| Formula | Space group | Method | Remark | Formation energy [eV per atom] |
|---|---|---|---|---|
| Mg2Zn3S2Te3 | Imm2, No. 44 | DFT-r2SCAN | - | -0.9 |
| NbIn2 | P4/mmm | vdW-DF-C09 | - | 0.0 |
| silver gallium aluminum sulfide (AgGa4AlS8) | P-42m, No. 111 | DFT-PBEsol | - | -0.7 |
| Pd6In3Tl2Ga intermetallic | Cmmm, No. 65 | rev-vdW-DF2 | doubtful: it includes the strain energy of another functional's geometry | -0.3 |
| Sr2AuAl intermetallic | R3m, No. 160 | DFT-HSE06 | - | -0.5 |
| ordered SnS0.6Se0.4 | Immm, No. 71 | DFT-r2SCAN | doubtful: it includes the strain energy of another functional's geometry | -0.4 |
| Ag2PS4 | I-42m | r²SCAN+D3(BJ)-ATM | - | -0.2 |
| Na3Ba2CaP2Sb | Amm2, No. 38 | MACE-MPA-0 (machine-learned potential) | - | -0.8 |